r²SCAN+rVV10 run on Si(100)-(2×1):H with one H bonded to each Si of every dimer, gain peak (mostly the antisymmetric deformation of CH3 bonded to O) in the infrared difference spectrum (after less before, reacting groups only, field normal to the surface, 20 cm-1 line width) of the step Si-H* + Hf(OMe)4 → Si-Hf(OMe)3* + MeOH, 1.2 nm² supercell (remark: the product may have lower forms) finished: ω_harm = 1482 1/cm
rev-vdW-DF2 run on α-cristobalite SiO2(101) surface with 4.9 single silanol groups per nm², band of the rock of CH3 bonded to C (mixed with the Hf-O stretch of O bonded to C and Hf; the 3rd highest in wavenumber of 3 such; one mode per cell) at the reacting site after the step O-HfCl3* + iPrOH → O-HfCl2(OiPr)* + HCl (earlier: HfCl4 binds at O-H and loses Cl as HCl), 1.6 nm² supercell (remark: such values missed their lab check in r2SCAN+rVV10; the product may have lower forms) finished: ω_harm = 546 1/cm
r²SCAN+rVV10 run on β-Si3N4(0001) with 6.0 NH2 and 6.0 NH per nm², gain peak (mostly the bend of NH bonded to Hf and Si) in the infrared difference spectrum (after less before, reacting groups only, field normal to the surface, 20 cm-1 line width) of the step N-Hf(NH2)(NEtMe)2* + NH3 → N-Hf(NH2)2(NEtMe)* + HNEtMe (earlier: Hf(NEtMe)4 binds at N-H and loses NEtMe as HNEtMe, then NH3 replaces the grafted group's NEtMe with NH2, releasing HNEtMe), 1.5 nm² cell (remark: such values missed their lab check in r2SCAN+rVV10; the product may have lower forms) finished: ω_harm = 990 1/cm
rev-vdW-DF2 run on OH-terminated amorphous HfO2 (6.7 OH nm⁻²), band of the bend of OH bonded to Hf and Mo (mixed with the bend of OH bonded to two Hf; one mode per cell) at the reacting site after the step O-H* + MoO2Cl2 → O-MoO2Cl* + HCl, 1.2 nm² supercell (remark: such values missed their lab check in r2SCAN+rVV10; one small patch, and a learned potential made the glass; the product may have lower forms) finished: ω_harm = 811 1/cm
r²SCAN+rVV10 run on hydroxylated α-Al2O3(0001) with a bridging OH density of 15.3 nm⁻², loss peak (mostly the O-H stretch of OH bonded to two Al; the lower in wavenumber of 2 such) in the infrared difference spectrum (after less before, reacting groups only, field normal to the surface, 20 cm-1 line width) of the step O-H* + (O)2HfCl2* → (O)3HfCl* + HCl (earlier: HfCl4 binds at O-H and loses Cl as HCl, then the grafted group loses Cl as HCl to another O-H), 1.4 nm² supercell (remark: such values missed their lab check in r2SCAN+rVV10; the product may have lower forms) finished: ω_harm = 3778 1/cm
r²SCAN+rVV10 run on amorphous InGaZnO4 with 6.9 OH per nm², band of the antisymmetric C-H stretch of CH3 bonded to Al (4 modes per cell) at the reacting site after the step O-H* + AlMe3 → O-AlMe2* + CH4, 1.2 nm² cell (remark: such values missed their lab check in r2SCAN+rVV10; one small patch, and a learned potential made the glass; the product may have lower forms) finished: mean harmonic wavenumber weighted by IR intensity = 3060 1/cm, ν_anh (Morse estimate) = 2931 1/cm, harmonic band position after H → D exchange = 2260 1/cm
HSE06 at r²SCAN's lattice run on GaN, P on the N site next to Mn on the Ga site (P(N)–Mn(Ga)), charge +1, Cs but nearly C3v symmetry, local vibrational mode: the highest of 3, mainly a stretch of Mn-P, in a phonon gap (remark: its lab check passed, but had no case like this) finished: harmonic vibrational wavenumber = 444 1/cm
r²SCAN+rVV10 run on bare Ru(0001), band of the C-H stretch of CH bonded to two C and Ru (4 modes per cell) at the reacting site before the step C5H5* → C5H4* + H* (earlier: Cp is adsorbed alone), 1.0 nm² cell (remark: such values missed their lab check in r2SCAN+rVV10) finished: mean harmonic wavenumber weighted by IR intensity = 3158 1/cm, ν_anh (Morse estimate) = 3028 1/cm, harmonic band position after H → D exchange = 2335 1/cm
rev-vdW-DF2 run on 4H-SiC(0001), with one OH on each top Si atom, band of the Si-O stretch of OH bonded to Si (the lower in wavenumber of 2 such; 10 modes per cell) at the reacting site before the step O-H* + HfCl4 → O-HfCl3* + HCl, 1.0 nm² cell (remark: an idealized termination) finished: mean harmonic wavenumber weighted by IR intensity = 819 1/cm